clean Co(0001) vs. methylated amorphous SiO2 as a proxy for SiOCH, with Si-CH3 and OH densities of 2.8 and 1.4 nm⁻², initial uptake of bis(ethylcyclopentadienyl)ruthenium after the inhibitor acetylacetone (enol) (100 Pa; a layer with a one-molecule gap in each cell wherever it stays), precursor pressure of 10 Pa / transition-state theory on r2SCAN+rVV10 (no better than guessing on published processes) (remark: this method missed its lab check on sticking probabilities; first steps on ideal surfaces, not a film's selectivity; one patch of a glass that a learned potential made; the slab may have a lower form; this approach missed its lab check on selectivity; uptake on Co(0001) may be too high; uptake on SiOCH may be too high) / log10 of the uptake rate on Co(0001) over that on SiOCH (250 °C): 16.1 / log10 of the uptake rate on Co(0001) over that on SiOCH (350 °C): 12.7
gaseous IrBr(CO)2, name: bromodicarbonyliridium / ωB97M-V//ωB97X-D3(BJ) / root-mean-square radius of the extra electron's orbital in the relaxed anion: 2.0 Å
amorphous In-Ga-Zn oxide (In:Ga:Zn = 5:1:3), In atom (bonded to 6 O at 2.09 to 2.23 Å), defect-free, quenched sample 3 / r2SCAN with semicore states (remark: such values missed their lab check, which had only other elements; a learned potential made the glass) / quadrupole coupling C_Q of ¹¹⁵In: 160 MHz
SiH2(SiH3)-OH in water, before reaction begins at the bond denoted by the dash / ωB97M-V/SMD//B3LYP-D4 / Si-O Wiberg bond order (bond to the leaving group): 0.75 / intrinsic atomic orbital charge on the central Si: 0.87 e / intrinsic atomic orbital charge on the leaving O: -0.92 e / HOMO energy: -10.130 eV / LUMO energy (may be a diffuse state): 0.879 eV
Si2H6* → SiH3SiH2* + H* on the Si-terminated Mo5Si3(110) surface / harmonic transition-state theory on optB88-vdW//rev-vdW-DF2 (remark: the same calculation in rev-vdW-DF2 missed its lab check on barriers; it probably has a faster way to split; no saddle, as the path falls straight to the products; a reactant or product has no intact minimum) / log10 of the backward rate constant in s⁻¹ (300 °C, per site at unit coverages): 5.3
a-HfO2/a-In3GaZn2O8 stack, model's only O atom bonded to two In, one Ga and one Hf in the amorphous In3GaZn2O8 in a stack / PBEsol on HSE06 geometries (remark: atoms' shifts narrowly missed their lab check; one small model of the interface) / initial-state O 1s binding-energy shift (relative to the mean line inside the amorphous In3GaZn2O8): 0.32 eV
nickel disilicide (NiSi2), non-close-packed step running along [11-2] on the (111) surface, fluorite structure, unreconstructed, full Si-Ni-Si trilayer termination, single-layer step on vicinal (132), terrace width 7.6 Å, second most stable edge in PBEsol at midpoint chemical potentials, lowest-coordinated edge atom 5-fold Si, 1 excess Si per period relative to bulk and terraces, for the 5-fold coordinated Si atom (2.80 Å cutoff) / DFT (PBEsol) / outward displacement from the bulk site (normal to the vicinal surface): -0.22 Å / mean change in its bond lengths from the bulk: -2.7 %
V_O defect in amorphous In-Ga-Zn oxide, In/Ga/Zn = 1/1/4, 156-atom cell, configuration 2, Fermi energy at the conduction band edge, ½O2 reference / HSE06 hybrid DFT (remark: a learned potential made the glass; not checked against measurements) / formation energy at the most stable site (charge 0): 2.72 eV